compound	symmetry	functional	volume [Å³/atom]
Al4MgNi2Sc	Amm2, no. 38	r2SCAN	15.6
Li8Sr	Fm-3m, no. 225	r2SCAN	25.6
LiRuGe	Pnma	r2SCAN	14.3
CeFe2Si2	I4/mmm	r2SCAN	16.4
Ti2RuOs3Ge2	P4/nmm	r2SCAN	14.0
F5NiRb2	P4/mmm, no. 123	HSE06	18.7
BaGe2HgSe6	P1, no. 1	r²SCAN+rVV10	27.6
B2LiLuO6Rb2	P-3m1, no. 164	HSE06	13.2